Simulation summary

formula & symmetry & method & result \\
\hline
Ca$_{3}$Pb & Pm$\bar{3}$m & r2SCAN & R at λ = 450 nm 55 %; R at λ = 550 nm 58 %; R at λ = 633 nm 54 %; R at λ = 650 nm 53 % \\
KBa$_{3}$IrO$_{6}$ & R$\bar{3}$c & r2SCAN & shortest Ir–O distance 2.01 angstrom; shortest K–O distance 2.61 angstrom; shortest Ba–O distance 2.72 angstrom \\
ReBrCl$_{6}$ & C2/c & r2SCAN+rVV10 & modulus of the Re atomic spin moment with SO coupling 1.02 Bohr magnetons \\
VCr2B2 & P4/mbm & r2SCAN & nearest-neighbour spacing d(B–B) 1.79 angstrom; shortest Cr–B distance 2.20 angstrom; shortest V–B distance 2.26 angstrom \\
Rb3InBi2 & Ibam & r2SCAN+rVV10 & band center ε_6s − E$_{VBM}$ of occupied Bi states -9.81 eV; Bi 6p electron count per atom (filled states) 4.1; band center ε_6p − E$_{VBM}$ of occupied Bi states -0.97 eV \\
KTl$_{2}$ScCl$_{6}$ & R$\bar{3}$ & r2SCAN+SOC & r²SCAN bandgap including SOC 4.00 eV \\
KPbAs & P6$_{3}$mc & r2SCAN+rVV10 & m*$_{DOS}$ (electrons) 0.27 m0; CB effective density of states at 300 K 3.6e+18 cm⁻³; CB1–CB2 separation 0.28 eV; effective mass (holes) 0.44 m0; density-of-states mass m$_{d}$* for holes 1.5 m0; effective density of states at the valence band edge at 300 K 4.5e+19 cm⁻³ \\
Pd$_{3}$Te$_{4}$ & Fd$\bar{3}$m & r2SCAN+rVV10 & atomic volume 25.0 Å³ per atom \\
K2CeMgS4 & P2/m & r2SCAN+rVV10 shifted to the HSE06 gap & RI (long-wavelength limit) 2.21; optical permittivity ε$_{opt}$ 4.89; real part of the complex refractive index at 589 nm 2.39; zero-frequency electronic birefringence Δn(0) 0.220; birefringence Δn at 589 nm 0.327; photon energy at which the direct absorption coefficient reaches 1 μm⁻¹ 2.67 eV \\
Pd8Bi2P & Immm & r2SCAN & compression modulus 135 GPa \\
LaMg$_{2}$AuGe & I4mm & r2SCAN & imaginary dielectric function ε$_{2}$ (interband only) at 3 eV 12; imaginary dielectric function ε$_{2}$ (interband only) at 5 eV 7.2 \\
Y7Pd3 & P63mc & r2SCAN & average Bader volume of Y 22.8 Å3; average Bader volume of Pd 37.3 Å3 \\